Computed values

divanadium pentoxide (V2O5) (P4/n), temperature: 300 by r2SCAN+rVV10 -> κ_L along c at room temperature (r2SCAN-BTE) 1.76 W/m-K [observed: V2O5 (Pmmn): thermal conductivity = 4.4 W/(m K) (298 K)]
Cs2NiGaO4 (I-4) by r2SCAN+U -> ΔH_f -1.58 eV per atom
InSi2P(010) (Pmn21) by r2SCAN -> surface energy σ 0.73 J m⁻²
BTe (P-3m1) by HSE06+D3 -> atomic volume 19.6 Å³/atom
ordered Y2Ge0.5Si1.5O7(011) (Pm) by r2SCAN -> surface energy σ 1.20 J m⁻²
titanium(IV) oxide-II(221) (Pbcn) by r2SCAN -> surface energy σ 1.18 J m⁻² [observed: TiO2 (rutile, P42/mnm): mean surface energy = 2.2 J/m² (calorimetry)]
TiNbN2 (R-3m) by r2SCAN -> atomic volume 10.1 Å³/atom
discandium trisulfide (Sc2S3) (C2/m), temperature: 300 by HSE06 -> maximum directional lattice thermal conductivity κ_lat at room temperature (BTE with HSE06 force constants) 7.87 W/m-K, isotopically pure mean κ_L at room temperature (HSE06, BTE) 5.06 W/m-K, four-phonon scattering fraction for heat-carrying phonons at room temperature (BTE, HSE06) 6.2 %, cutoff MFP giving half of the total lattice thermal conductivity at room temperature by the BTE with the HSE06 hybrid functional 40.6 nm, lattice contribution to the a-axis thermal conductivity at room temperature (HSE06 + BTE) 3.94 W/m-K, HSE06 phonon thermal conductivity in the b direction at room temperature from Boltzmann transport theory 7.87 W/m-K
ordered SnTe0.2S0.8 (Cmc21) by r2SCAN -> atomic volume 27.8 Å³/atom
LiPd2Ga (P4/mmm) by r2SCAN -> total magnetic moment per atom 0.00 μ_B/atom
Ho5Al4 (P63/mcm) by r2SCAN, at 300 K with vibrations -> vibrationally corrected r²SCAN volume at room temperature 24.77 Å³/atom
ordered K0.5Na0.5GaSb4 (Pmn21), temperature: 300 by Boltzmann equation in PET-MAD, on a structure that the potential relaxed and DFT didn't -> average κ_L at room temperature (MLIP, BTE) 0.69 W/m-K, lattice thermal conductivity (LTC) along the highest-LTC direction, MLFF-based BTE, 300 K 1.36 W/m-K, LTC in the most thermally resistive direction at room temperature from the phonon Boltzmann equation with MLIP force constants 0.34 W/m-K, max-to-min anisotropy ratio of the phonon thermal conductivity at room temperature from BTE calculations with a machine-learned force field 4.06, isotropic average of κ_l at room temperature in the absence of isotopic disorder (MLFF-based Boltzmann transport calculation) 0.69 W/m-K, MLIP-BTE average phonon linewidth normalized by frequency at room temperature 3.57 %
Nb5MoSnTe (Pmm2) by r2SCAN+rVV10 -> atomic volume 17.9 Å³/atom
CaCoN (P42/mmc) by r2SCAN -> atomic volume 14.9 Å³/atom
Pt2ThSe4 (C2/m) by r2SCAN+rVV10 with the gap of HSE06, with independent particles -> extinction coefficient k of the film at 248 nm 2.24, n_film(248 nm) 2.47
Re3B(11-23) (R-3c) by r2SCAN -> surface energy σ 2.57 J m⁻²
zinc-blende mercury(II) selenide by r2SCAN with spin-orbit coupling -> signed inversion gap at the r2SCAN level (positive if normal, negative if inverted) -0.75 eV
Mg3BiN (P63/mmc), temperature: 600, bands: hse06, carriers: holes, doping: 19 by strained cells' levels (r2SCAN, without spin-orbit coupling) -> hole deformation potential 2.4 eV
tellurium(II) iodide (TeI2) (Pnnm) by HSE06 -> theoretical band gap E_g 1.12 eV
GaAl(H2S)BrCl5·H2O (P21) by r2SCAN+rVV10 -> atomic volume 20.9 Å³/atom
Pd6SiSb2 (P-62m), (21-30) surface by r2SCAN -> surface energy σ 0.96 J m⁻²
Zr6CBr12 (R-3) by r2SCAN -> total magnetic moment per atom 0.00 μ_B/atom
lithium aluminum diselenide (LiAlSe2) (I-42d) by G₀W₀@r2SCAN (with r2SCAN's spin-orbit coupling added) -> theoretical smallest direct gap from G0W0 with spin-orbit coupling 4.78 eV, theoretical ΔE_g (direct minus fundamental, SOC-corrected G0W0) 0.00 eV
SrBeI4 (Pnma), temperature: 300 by Boltzmann equation in r2SCAN+rVV10 -> average κ_lat (r2SCAN+vdW, 300 K) 0.30 W/m-K, r2SCAN BTE phonon thermal conductivity κ_ph in the direction of poorest heat conduction at room temperature 0.28 W/m-K, ratio of maximum to minimum directional lattice thermal conductivity at room temperature from the Boltzmann transport equation with the r2SCAN functional 1.20, mean phonon Γ/ω at room temperature (r2SCAN BTE) 7.92 %, relative coherence contribution to the lattice thermal conductivity at room temperature (BTE, r2SCAN) 45.81 %